crystal; system; functional; remark; result
clean Si₀.₅Ge₀.₅(100) p(2×2) with asymmetric dimers; etch step CHF3(g) → CHF2 (on 1 Ge) + F (on 1 Si) (CHF3 breaking its C-F bond), in-plane cell area of 1.22 nm²; HSE06-D3(BJ)//r²SCAN+rVV10; "its k-points omit Γ, so the gap may be too wide; one random arrangement of the alloy"; "computed Eg of the thin slab before reaction, surface states included 0.92 eV; E_HOMO (slab, before reaction, vs. vacuum) -5.43 eV; pre-reaction lowest unoccupied energy level of the slab with respect to vacuum -4.51 eV; computed transition-state bandgap of the thin slab with surface states 0.98 eV; computed electronic gap of the thin slab model with surface-bound products, counting surface states 0.82 eV"
Ge(110) surface with each topmost Ge atom bonded to one H atom; etch step (*Ge)(*GeH)2Ge• + SF4(g) → (*Ge)(*GeH)2GeF + SF3(g) (the dangling bond taking F from SF4), in-plane cell area of 1.36 nm²; HSE06-D3(BJ)//r²SCAN+rVV10; "a structure isn't fully relaxed; its k-points omit Γ, so the gap may be too wide"; "computed gap between the highest occupied and lowest unoccupied levels of the thin slab, surface states included, after the step and loss of any gaseous product 2.48 eV; slab HOMO energy vs. vacuum after reaction, with any gas-phase product removed -5.36 eV; position of the slab's lowest empty electronic level after the step and loss of any gaseous product (vacuum level set to zero) -2.88 eV"
hydroxylated monoclinic-phase HfO₂(-111) at 2.3 terminal plus 2.3 bridging OH per nm²; reaction OH* + EtOH → OEt* + H2O (surface group's replacement), simulation cell of area 1.31 nm²; HSE06-D3(BJ)//r²SCAN+rVV10; -; "computed thin-slab Eg including surface states prior to reaction 5.93 eV; pre-reaction HOMO level of the slab relative to E_vac -7.75 eV; lowest unoccupied energy level of the starting slab with respect to vacuum -1.82 eV; computed E_gap (thin slab, incl. surface states, after reaction, any gas product removed) 5.46 eV; slab HOMO energy vs. vacuum after reaction (any gas-phase product removed) -7.01 eV; position of the reacted slab's lowest empty electronic state relative to E_vac after release of any product gas -1.55 eV"
Si(110) surface with each topmost Si atom bonded to one H atom; "etch step (*Si)Si(OH)3 + HF(g) → *SiH + SiF(OH)3(g) (HF breaking the last Si-Si back bond; once the site has reacted with 2 H2O), in-plane cell area of 1.25 nm²"; HSE06-D3(BJ)//r²SCAN+rVV10; its k-points omit Γ, so the gap may be too wide; "computed Eg of the thin slab before reaction, surface states included 2.50 eV; E_HOMO (slab, before reaction, vs. vacuum) -5.47 eV; pre-reaction lowest unoccupied energy level of the slab with respect to vacuum -2.96 eV; computed transition-state bandgap of the thin slab with surface states 2.18 eV"
a-Si₃N₄ slab carrying 4.3 F and 4.3 NH per nm² of surface; etch step (*N)3SiF + H(g) → (*N)2SiF• + *NH (H• breaking the Si-N back bond, from the N side), reacting Si (initial bonds F 1.58, N 1.73, N 1.77, N 1.80 Å, 1.73 Å bond broken), 1.16 nm² cell area; HSE06-D3(BJ)//r²SCAN+rVV10; "one patch of a glass that a learned potential made; one site of one small amorphous model; the saddle covers only a later part of the step; the surface is metastable, as it has a lower form"; computed transition-state bandgap of the thin slab with surface states 1.65 eV
amorphous SiO₂ with a surface OH density of 4.1 nm⁻²; "reaction O-H* + O-Sn(OMe)3* → (O)2Sn(OMe)2* + MeOH (later ligand exchange; following O-H* + Sn(OMe)4 → O-Sn(OMe)3* + MeOH; the grafted Sn is bonded to one O and one OH of the surface), simulation cell of area 1.45 nm²"; HSE06-D3(BJ)//r²SCAN+rVV10; one patch of a glass that a learned potential made; "computed thin-slab Eg including surface states prior to reaction 5.63 eV; pre-reaction HOMO level of the slab relative to E_vac -7.70 eV; lowest unoccupied energy level of the starting slab with respect to vacuum -2.07 eV; computed transition-state bandgap of the thin slab with surface states included 5.51 eV; computed E_gap (thin slab, incl. surface states, after reaction, any gas product removed) 5.69 eV; slab HOMO energy vs. vacuum after reaction (any gas-phase product removed) -8.13 eV"